First-principles data

DFT (r2SCAN) gives Bi₆Ti₃RuO₁₈ (space group P1, No. 1) a Ru magnetic moment of 1.01 Bohr magnetons.

r²SCAN+U gives In2VO5 (space group Pna21) a V magnetic moment of 0.75 Bohr magnetons.

DFT (r2SCAN) gives CoIr₃ (space group Imm2, No. 44) a Co magnetic moment of 2.23 Bohr magnetons.

DFT (r2SCAN) gives ScFe2Al4 (space group I4/mmm) a Sc magnetic moment of 0.29 Bohr magnetons.